DFT results

Crystal & Space group & System & Method & Result \\
\hline
Ni7LiCu4 & #25 & - & HSE & density of electronic states g(E) within roughly 0.4 eV on either side of the Fermi level 0.304 states/eV per atom; spin polarization P close to the Fermi level -26.47 %; largest local spin magnetic moment μ_spin 0.873 Bohr magnetons \\
Sr2CaMgCu4Sb4 & C2/m & +1% biaxial strain in the (001) plane & rev-vdW-DF2 & density of electronic states g(E) within roughly 0.4 eV on either side of the Fermi level 0.124 states/eV per atom \\
Co3Al2Se6 & #146 & - & AM05 & density of electronic states g(E) within roughly 0.4 eV on either side of the Fermi level 1.067 states/eV per atom; spin polarization P close to the Fermi level -55.63 %; largest local spin magnetic moment μ_spin 2.117 Bohr magnetons \\
CsRbAg2Br6 & P4/mmm & P4/mmm order with 33% unlike pairs & optB88-vdW & density of electronic states g(E) within roughly 0.4 eV on either side of the Fermi level 0.302 states/eV per atom \\
Co5Cu7 & #65 & - & HSE12s & density of electronic states g(E) within roughly 0.4 eV on either side of the Fermi level 0.261 states/eV per atom; spin polarization P close to the Fermi level -15.78 %; largest local spin magnetic moment μ_spin 2.475 Bohr magnetons \\
Hf3Pd4Si4 & #71 & - & DFT-LDA & density of electronic states g(E) within roughly 0.4 eV on either side of the Fermi level 0.345 states/eV per atom \\
Ti8Fe6IrPt & #139 & biaxially strained by -3% in the (110) plane & HSE12s & density of electronic states g(E) within roughly 0.4 eV on either side of the Fermi level 0.385 states/eV per atom \\
MoPt2Cd & P4/mmm & on the lattice of CrPt2Cd & HSE & density of electronic states g(E) within roughly 0.4 eV on either side of the Fermi level 0.479 states/eV per atom \\